## As2Se3 glass, reaction As-As + H2O → As-OH + H-As of one molecule with one As-As bond, at one 2.52 Å bond picked for a low transition state, with the attacked As bonded to 2 Se and 1 As, and the leaving As to 2 Se and 1 As at angles of 86° and 96° to the bond, at the transition state
r2SCAN+rVV10 results
remark: a learned potential made the glass; other bonds change too; the highest of 2 saddles
q_Bader(attacked As): 0.84 e
partial charge (Bader) on the leaving As: 0.16 e
Bader effective charge of the O atom originating from the molecule: -1.15 e
QTAIM charge of the transferred H atom: 0.35 e